Computed values

When the reaction O-[C5H13O2Si]* + Hf(NMe2)4 → O-Hf(NMe2)3* + [C5H13O2Si]NMe2 (Hf(NMe2)4 = tetrakis(dimethylamido)hafnium) at a full inhibitor layer of trimethoxy(propyl)silane (bound by Si(nPr)(OMe)3 + H* → SiC5H13O2* + CH4O; 2.8 per nm²), less one molecule per cell, on amorphous SiO2 surface bearing 4.1 OH groups per nm² (1.45 nm² periodic slab, gas held at 10 Pa) is calculated with transition-state theory on rev-vdW-DF2//r2SCAN+rVV10 (remark: not checked against measurements; an unconfirmed saddle; one patch of a glass that a learned potential made; the slab has a lower form; with estimated vibrations), the lg(r_net / s⁻¹) per site, competing pathways excluded, T = 150 °C is -22.9, the lg(r_net / s⁻¹) per site, competing pathways excluded, T = 250 °C is -19.4 and the lg(r_net / s⁻¹) per site, competing pathways excluded, T = 350 °C is -16.9.
We ran transition-state theory on r2SCAN+rVV10 on the reaction [C2H6N]* + Mo(PhEt)2 → [C2H6N]Mo(PhEt)* + PhEt (Mo(PhEt)2 = bis(ethylbenzene)molybdenum) at a full inhibitor layer of bis(dimethylamino)dimethylsilane (bound by SiMe2(NMe2)2 → SiC4H12N* + C2H6N*; 1.1 per nm²), less one molecule per cell, on clean TiN(100) surface (1.78 nm² periodic slab, gas held at 10 Pa) (remark: not checked against measurements; a structure isn't fully relaxed; from a constrained structure, not a true saddle; its electronic state is in doubt; the separated products may be too high; the true top may be higher; with estimated vibrations) and found that its lg(r_net / s⁻¹) per site, competing pathways excluded, T = 150 °C is -16.9, its lg(r_net / s⁻¹) per site, competing pathways excluded, T = 250 °C is -14.0 and its lg(r_net / s⁻¹) per site, competing pathways excluded, T = 350 °C is -12.0.
We ran transition-state theory on rev-vdW-DF2//r2SCAN+rVV10 on the reaction O-H* + MoCl5 → O-MoCl4* + HCl at a full inhibitor layer of CF3C2H4SH (bound by CF3C2H4SH + OH* → C3H4SF3* + H2O; 2.7 per nm²) on amorphous Al2O3 surface bearing 7.2 OH groups per nm² (1.11 nm² periodic slab, gas held at 10 Pa) (remark: not checked against measurements; an unconfirmed saddle; one patch of a glass that a learned potential made; other bonds change too; the slab has a lower form; with estimated vibrations) and found that its lg(r_net / s⁻¹) per site, competing pathways excluded, T = 250 °C is -5.6, its lg(r_net / s⁻¹) per site, competing pathways excluded, T = 400 °C is -4.7 and its lg(r_net / s⁻¹) per site, competing pathways excluded, T = 550 °C is -4.3.
When the reaction N-H* + Ru(C6H6)(chd) → N-Ru(C6H6)(chd·H)* (Ru(C6H6)(chd) = (benzene)(1,3-cyclohexadiene)ruthenium) at a full inhibitor layer of acetic acid (bound by AcOH + NH2* → C2H3O2* + NH3; 4.3 per nm²), less one molecule per cell, on non-crystalline Si3N4 with 4.3 surface NH2 and 4.3 surface NH per square nanometer (1.16 nm² periodic slab, gas held at 10 Pa) is calculated with transition-state theory on r2SCAN+rVV10 (remark: not checked against measurements; a spectator ligand has slipped on or left its metal; its edge-sharing tetrahedra may be unusually reactive; one patch of a glass that a learned potential made; the product can fall back, so it assumes a further step that takes 1 s; the slab has a lower form; with estimated vibrations), the lg(r_net / s⁻¹) per site, competing pathways excluded, T = 150 °C is -19.7, the lg(r_net / s⁻¹) per site, competing pathways excluded, T = 250 °C is -18.9 and the lg(r_net / s⁻¹) per site, competing pathways excluded, T = 350 °C is -18.3.
We ran transition-state theory on rev-vdW-DF2//r2SCAN+rVV10 on the reaction OctPO3H2 → C8H18O3P* + H* (by O-H scission; OctPO3H2 = octylphosphonic acid) on clean (111) facet of Cu (1.48 nm² periodic slab, gas held at 10 Pa) (remark: this method missed its lab check on sticking probabilities; assumes that the H is carried off; crowded by its periodic images) and found that its lg(r_net / s⁻¹) per site, competing pathways excluded, T = 150 °C is 4.3, its lg(r_net / s⁻¹) per site, competing pathways excluded, T = 250 °C is 4.2, its lg(r_net / s⁻¹) per site, competing pathways excluded, T = 350 °C is 3.9 and its lg(r_net / s⁻¹) per site, competing pathways excluded, T = 450 °C is 3.3.
We ran transition-state theory on ωB97M-V//r2SCAN+rVV10 on the reaction Hf(NMe2)4 → HfC8H24N4(H)* (in which the surface's O-H bond parts, with what it took from the surface in brackets; Hf(NMe2)4 = tetrakis(dimethylamido)hafnium) at a full inhibitor layer of ethanol (bound by EtOH + OH* → C2H5O* + H2O; 5.9 per nm²), less one molecule per cell, on amorphous HfO2 surface bearing 6.7 OH groups per nm² (1.19 nm² periodic slab, gas held at 10 Pa) (remark: not checked against measurements; a product has no bond to the surface, and might desorb; one patch of a glass that a learned potential made; the product can fall back, so it assumes a further step that takes 1 s; with estimated vibrations) and found that its lg(r_net / s⁻¹) per site, competing pathways excluded, T = 150 °C is -19.7, its lg(r_net / s⁻¹) per site, competing pathways excluded, T = 250 °C is -19.9 and its lg(r_net / s⁻¹) per site, competing pathways excluded, T = 350 °C is -20.1.
We ran transition-state theory on optB88-vdW//r2SCAN+rVV10 on the reaction PhNMe2 → C8H10N* + H* (by C-H scission; PhNMe2 = N,N-dimethylaniline) on clean (110) facet of Mo (1.12 nm² periodic slab, gas held at 10 Pa) (remark: r2SCAN+rVV10 missed its lab check on sticking probabilities) and found that its lg(r_net / s⁻¹) per site, competing pathways excluded, T = 150 °C is 3.4, its lg(r_net / s⁻¹) per site, competing pathways excluded, T = 250 °C is 4.3, its lg(r_net / s⁻¹) per site, competing pathways excluded, T = 350 °C is 4.3 and its lg(r_net / s⁻¹) per site, competing pathways excluded, T = 450 °C is 4.3.
When the reaction O-[C3H9Si]* + HfCl4 → O-HfCl3* + [C3H9Si]Cl at a full inhibitor layer of (dimethylamino)trimethylsilane (bound by SiMe3(NMe2) + H* → SiC3H9* + C2H7N; 2.8 per nm²), less one molecule per cell, on Cu2O(100) with 5.6 bridging OH/nm² (model of native copper oxide) (1.43 nm² periodic slab, gas held at 10 Pa) is calculated with transition-state theory on optB88-vdW//r2SCAN+rVV10 (remark: not checked against measurements; with estimated vibrations), the lg(r_net / s⁻¹) per site, competing pathways excluded, T = 150 °C is -13.8, the lg(r_net / s⁻¹) per site, competing pathways excluded, T = 250 °C is -8.7 and the lg(r_net / s⁻¹) per site, competing pathways excluded, T = 350 °C is -6.3.